Computed values

We ran r2SCAN+rVV10 with HSE06 band edges on SnSe₂ monolayer contacted by Sn (101) (remark: this method failed a lab check: a barrier's change between two contacts, against spectra) and found that its φ_Bn is 0.053 eV and its φ_Bp is 1.382 eV.
We ran r2SCAN with hybrid band edges on a-Hf₀.₆Si₀.₄O₁.₂₂N₀.₅₂ in contact with 4H-SiC (remark: a learned potential made the glass; this method failed a lab check: barrier for electrons) and found that its conduction-band offset ΔE_c (barrier for electrons) is 0.773 eV.